First-principles data

When a Mn5Si3-type Ti₅Si₃(101̄0)/cubic BaSnO₃(110) stack is calculated with r²SCAN+rVV10, the shortest interatomic distance across the interface is 1.87 Å and the interface dipole Δ is -0.173 eV.

When a SiC(110) (F4̄3m)/orthorhombic YF₃(010) stack is calculated with r²SCAN+rVV10, the work of separation is 1.61 J m-2, the shortest interatomic distance across the interface is 1.75 Å and the interface dipole Δ is 1.38 eV.

When Os(0001) in contact with tetragonal zirconia-structured HfO₂(101) is calculated with r²SCAN+rVV10 with HSE06 band edges, the electron injection barrier is 2.81 eV.

We ran r2SCAN on Pt₃InSn(101̄7) (space group R3̄m, No. 166) and found that its WF is 4.65 eV.

When a cubic Laves phase PrMg₂(100)/cubic SrS(100) stack is calculated with r²SCAN+rVV10, the shortest interatomic distance across the interface is 2.46 Å and the interface dipole Δ is 1.28 eV.

We ran r²SCAN+rVV10 on V(110) on Sr-ended SrZrO3(101) (orthorhombic perovskite structure) and found that its interface distance d_int is 2.35 Å.

When Zr2Te (space group P63/mmc) is calculated with r2SCAN, the formation energy is -0.62 eV per atom.

When cubic NaCl(100) on top of cubic CdSe(100) is calculated with r²SCAN+rVV10 with HSE06 band edges, the ΔEv (NaCl relative to CdSe) is -2.26 eV and the ΔEc (NaCl relative to CdSe) is 3.04 eV.

We ran r²SCAN+rVV10 with HSE06 band edges on a vertical MoTe₂/MoSe₂ heterostructure of monolayers (remark: this method failed a lab check: barrier for holes) and found that its ΔEv (MoSe₂ relative to MoTe₂) is -0.473 eV.

We ran r²SCAN+rVV10 with HSE06 band edges on Im-3m Mo(110) on P-1 CaGe2O5(010) (remark: this method failed a lab check: a barrier's change between two metals on one substrate) and found that its electron injection barrier is 0.428 eV and its hole injection barrier is 4.24 eV.

We ran r2SCAN on MnFe (space group Pmma, No. 51) and found that its r2SCAN work of adhesion to Zn(0001) is 2.45 J m-2, its γ_int with Zn(0001) (r2SCAN) is -0.24 J m-2 and its ratio of work of adhesion to work of cohesion for the interface with Zn(0001) (DFT-r2SCAN) is 3.15.

We ran r²SCAN+rVV10 on a tetragonal Nb₅Se₄(110)/cubic CaSe(100) stack (remark: this method failed a lab check: work of separation) and found that its work of separation is 0.561 J m-2.

We ran r²SCAN+rVV10 on a B1 LiF(100)/tetragonal La₂O₂Te(102) stack and found that its work of separation is 0.386 J m-2, its shortest interatomic distance across the interface is 2.02 Å and its interface dipole Δ is -0.0888 eV.

We ran r²SCAN+rVV10 on a tetragonal SnO₂(110)/cubic CdTe(100) stack, lattice match 2 and found that its work of separation is 1.01 J m-2, its shortest interatomic distance across the interface is 2.21 Å and its interface dipole Δ is -0.263 eV.

We ran r²SCAN+rVV10 on a face-centered cubic Al(100)/NaCl-type NaI(110) stack, lattice match 4 (remark: this method failed a lab check: work of separation) and found that its work of separation is 0.291 J m-2.

We ran r²SCAN+rVV10 with HSE06 band edges on R-3m Bi3Se4(0001) on P-3m1 HfSe2(0001) (remark: this method failed a lab check: a barrier's change between two metals on one substrate) and found that its electron injection barrier is 0.226 eV and its hole injection barrier is 0.773 eV.

When F-43m ZnS(110) on R-3c Ba3W2O9(11-23) is calculated with r²SCAN+rVV10 with HSE06 band edges, the ΔEv (ZnS relative to Ba₃W₂O₉) is 2.19 eV and the ΔEc (ZnS relative to Ba₃W₂O₉) is 0.670 eV.

We ran dielectric-dependent PBE0 on an a-Y₀.₇Al₀.₃O₀.₉₁N₀.₃₉ gate dielectric on 4H-SiC (remark: a learned potential made the glass) and found that its theoretical band-gap energy of the gate insulator is 4.06 eV.

We ran r²SCAN+rVV10 on a NaCl-type KI(100)/cubic MgTe₂(100) stack and found that its work of separation is 0.290 J m-2, its shortest interatomic distance across the interface is 3.44 Å and its interface dipole Δ is -0.832 eV.

When anti-K2NiF4-type Ca₄P₂O(001) on top of tetragonal SnO₂(100) is calculated with r²SCAN+rVV10 with HSE06 band edges, the ΔEv (Ca₄P₂O relative to SnO₂) is 3.25 eV and the ΔEc (Ca₄P₂O relative to SnO₂) is 2.43 eV.

We ran r²SCAN+rVV10 with HSE06 band edges on P42/mnm SnO2(110) on Cmc21 Ag2GeS3(100) and found that its ΔEv (SnO₂ relative to Ag₂GeS₃) is -2.49 eV and its ΔEc (SnO₂ relative to Ag₂GeS₃) is -1.26 eV.

When Ta3Ni3B2 (space group P-62m) is calculated with a learned potential, on a structure that the potential relaxed and DFT didn't, the volume after relaxation with a machine-learning interatomic potential instead of DFT is 11.96 Å³ per atom, the ΔEf with both energy and relaxation from an ML potential instead of DFT is -0.434 eV per atom and the energy relative to competing phases from a machine-learning potential, on a geometry optimized with the potential but not with DFT is 168 meV/atom.

When PtSi deposited on GaP(100) is calculated with r2SCAN, the interface energy is 0.812 J m-2.

We ran DD-r²SCANH with spin-orbit coupling on Hf₂SnO₆ (space group P4₂/mnm, No. 136) and found that its excess of the smallest direct bandgap over the fundamental bandgap at the DD-r2SCANH level is 0.00 eV.